Simulation summary

Mn4Al3Ga9 [P2/m] | GGA-PBEsol | magnetic moment per atom 0.2 μB per atom
L12 Ni3Pt (111), d_slab = 8.3 Å | GGA-PBEsol (remark: doubtful) | magnetic moment per atom 0.6 μB per atom
CrCo5 [Cm] | GGA-PBEsol (remark: doubtful) | magnetic moment per atom 0.7 μB per atom
tetragonal FeZn2 (001) [I41/amd, tetragonal], d_slab = 10.9 Å | GGA-PBEsol | magnetic moment per atom 0.7 μB per atom
tetragonal GdRuSi (100) [P4/nmm, tetragonal], d_slab = 8.3 Å | v2-sregTM | magnetic moment per atom 2.4 μB per atom
cubic Mn2SiV [F-43m, cubic] | r²SCAN (remark: doubtful) | magnetic moment per atom 1.3 μB per atom
Co3Ni [Pm-3m] | mBEEF | magnetic moment per atom 1.6 μB per atom
monoclinic Al2Co8Mn4SiSn [C2/m, monoclinic] | r²SCAN | magnetic moment per atom 1.1 μB per atom
monoclinic FeNi2Pd8 [C2/m, monoclinic] | HSE | magnetic moment per atom 0.8 μB per atom
VPt3 [Pm-3m], (311) surface, 7.0 Å film | HSE | magnetic moment per atom 0.4 μB per atom
trigonal FeO6Pd2 [P-31m, trigonal], sheet, 3L | LDA+U | magnetic moment per atom 0.2 μB per atom
monoclinic S10Sn3V2 [C2/m, monoclinic], sheet, 1 monolayer | HSE06+D3(BJ) | magnetic moment per atom 0.1 μB per atom